According to SevenNet-0 (machine-learned potential), Cu2Bi2O7 (C2/m) (remark: doubtful: it relaxed to a cell whose proportions differ from the given one's by over 8%; without LO-TO splitting) has a highest-frequency Γ mode without LO–TO splitting of 630 1/cm. At the PET-OMat-S (machine-learned potential) level, CsVI6 (F-43m) (remark: without LO-TO splitting) shows a highest-frequency Γ mode without LO–TO splitting of 131 1/cm. At the MEAM (force field) level, MnCo4Fe4 (I4/mmm) (remark: without LO-TO splitting) shows a highest-frequency Γ mode without LO–TO splitting of 266 1/cm. At the PET-OMAD-S (machine-learned potential) level, HfZr2Pt4Sb4 (I-42m) (remark: without LO-TO splitting) shows a highest-frequency Γ mode without LO–TO splitting of 220 1/cm. According to MACE-MPA-0 (machine-learned potential), CrMn2AlB4 (Pmmm) (remark: without LO-TO splitting) has a highest-frequency Γ mode without LO–TO splitting of 889 1/cm. At the HSE level, NbCo3B2 (P6/mmm) (remark: without LO-TO splitting) shows a highest-frequency Γ mode without LO–TO splitting of 738 1/cm. At the PET-OMat-S (machine-learned potential) level, Pd5In (C2/m) (remark: without LO-TO splitting) shows a highest-frequency Γ mode without LO–TO splitting of 197 1/cm. According to PET-OMat-S (machine-learned potential), Lu3NiGa2Zn3 (P-62m) (remark: without LO-TO splitting) has a highest-frequency Γ mode without LO–TO splitting of 194 1/cm. At the AM05 level, Rb2NbI6 (Fm-3m) (remark: without LO-TO splitting) shows a highest-frequency Γ mode without LO–TO splitting of 184 1/cm. At the MACE-MPA-0 (machine-learned potential) level, Mg2SiGeO6 (C2/m) (remark: without LO-TO splitting) shows a highest-frequency Γ mode without LO–TO splitting of 749 1/cm. At the HSEsol level, Ta4Ir (I4/m) (remark: without LO-TO splitting) shows a highest-frequency Γ mode without LO–TO splitting of 210 1/cm. At the PET-OMat-S (machine-learned potential) level, Zn2Cd4Se3Te3 (Cm) (remark: without LO-TO splitting) shows a highest-frequency Γ mode without LO–TO splitting of 189 1/cm.